Simulation summary

DFT-r2SCAN run on Mg2Zr2NiPtZn2 (space group P-4m2) finished: C11 = 192 GPa, C12 = 61.1 GPa, C13 = 98.8 GPa, C33 = 160 GPa, C44 = 66.9 GPa, C66 = 30.7 GPa
r2SCAN+rVV10 run on Ba2Zr6BCl17 (space group No. 87) finished: C11 = 46.4 GPa, C12 = 9.6 GPa, C13 = 11.8 GPa, C33 = 75.1 GPa, C44 = 15.4 GPa, C66 = 14.3 GPa
r2SCAN+rVV10 run on MnSbS2Br (space group C2/m) finished: C11 = 66.1 GPa, C12 = 34.0 GPa, C13 = 18.8 GPa, C22 = 98.9 GPa, C23 = 28.9 GPa, C33 = 65.0 GPa
DFT-r2SCAN run on Na5TaO5 (space group No. 15) finished: C46 = 8.5 GPa